Calculated properties

The (110) facet of zinc sulphate (ZnSO4) (space group Pnma) (top layer O, then O, from the bulk band edges) was studied in r2SCAN meta-GGA, where its IP equals 8.4 eV. Within r²SCAN+rVV10, a (010)-oriented Rb4Zr6CCl18 surface (space group C2/m) (top layer Cl, then 2 Cl, from the bulk band edges) is found to have an IP of 4.8 eV. Within HSE06 hybrid DFT, a (130)-oriented Ba3Sb4 surface (space group Fdd2) (top layer Sb, then Sb and 3 Ba, from the bulk band edges) is found to have an IP of 4.0 eV. Within HSE06 hybrid DFT, a (110)-oriented Sc3WO7 surface (space group C2221) (top layer a half layer of O, then 2 O, 2 Sc, 2 Sc, 2 O, 2 O and 2 O, from the bulk band edges) is found to have an IP of 5.0 eV. a (010)-oriented Cs2Au2SnS4 surface (space group Fddd) (top layer 2 S, then Cs2Au2Sn, from the bulk band edges) was studied in r²SCAN+rVV10, where its IP equals 5.7 eV. Within r²SCAN+U, a (101)-oriented rutile-type nickel(II) fluoride surface (top layer F, then Ni, from the bulk band edges) is found to have an IP of 8.2 eV. a (10-11)-oriented InGaO3 surface (space group R-3) (top layer O, then Ga, from the bulk band edges) was studied in HSE06 hybrid DFT, where its IP equals 8.9 eV. a (001)-oriented ordered Ga1.75Al0.25O3 surface (space group P-1) (top layer O, then 2 Ga, O and 2 O, from the bulk band edges) was studied in r2SCAN meta-GGA, where its IP equals 7.4 eV. Within r²SCAN+rVV10, the (012) surface of C7H6NNaO3S2 (space group P212121) (ending in H over H, H and NaHOS, from the bulk band edges) is found to have an IP of 5.7 eV. a (11-20)-oriented CdInSbTe surface (space group R3m) (top layer CdInSbTe, then CdInSbTe, from the bulk band edges) was studied in HSE06 hybrid DFT, where its IP equals 5.2 eV. Within HSE06 hybrid DFT, a (10-1)-oriented Sr2NiUO6 surface (space group P21/c) (top layer a half layer of O, then a half layer of O and O, from the bulk band edges) is found to have an IP of 6.4 eV. Within HSE06 hybrid DFT, a (102)-oriented YCuOTe surface (space group P4/nmm) (top layer CuO, then Te, from the bulk band edges) is found to have an IP of 4.6 eV. a (011)-oriented SrV3O7 surface (space group Pmmn) (top layer 2 O, then Sr, from the bulk band edges) was studied in r²SCAN+U, where its IP equals 4.6 eV. a (001)-oriented Zr3SiO8 surface (space group I-42m) (top layer 2 O, then 2 Zr, from the bulk band edges) was studied in r2SCAN meta-GGA, where its IP equals 8.0 eV. a (001)-oriented Y2MgVO6 surface (space group P21/c) (top layer 1.5 O (out of 2 O), then MgV, from the bulk band edges) was studied in HSE06 hybrid DFT, where its IP equals 5.8 eV. Within HSE06 hybrid DFT, a (20-1)-oriented monoclinic barium bismuthate surface (space group C2/m) (top layer a half layer of Bi, then 2 O, from the bulk band edges) is found to have an IP of 3.6 eV. Within HSE06 hybrid DFT, a (10-3)-oriented VS3 surface (space group P21/m) (top layer S (out of VS), then S, S, V (out of VS) and VS, from the bulk band edges) is found to have an IP of 5.8 eV. Within r2SCAN meta-GGA, a (100)-oriented NbRuSb half-Heusler surface (top layer a half layer of Ru, then NbSb, from the bulk band edges) is found to have an IP of 4.2 eV. Within r²SCAN+U, the (100) surface of CrAsO4 (space group Imma) (ending in 2 O (out of 3 O) over 2 O, Cr2As2, 2 O, 3 O and CrAsO2, from the bulk band edges) is found to have an IP of 7.5 eV. Within r²SCAN+rVV10, a (0001)-oriented WMo2Se2S4 surface (space group P3m1) (top layer S, then W, S and S, from the bulk band edges) is found to have an IP of 5.4 eV. Within r2SCAN meta-GGA, a (110)-oriented NdP5 surface (space group P21/m) (top layer NdP, then P, from the bulk band edges) (remark: 4f levels left out) is found to have an IP of 4.5 eV. a (021)-oriented CdC10N2H8I2 surface (space group Cmmm) (top layer 4 H, then C4I, from the bulk band edges) was studied in HSE06 hybrid DFT, where its IP equals 6.3 eV. a (001)-oriented Rb3NpO4(OH)2·H2O surface (space group P21/c) (top layer Rb, then O, from the bulk band edges) was studied in HSE06 hybrid DFT, where its IP equals 5.8 eV. a (010)-oriented ScPSe2S2 surface (space group P-1) (top layer Se, then S, from the bulk band edges) was studied in HSE06 hybrid DFT, where its IP equals 6.9 eV.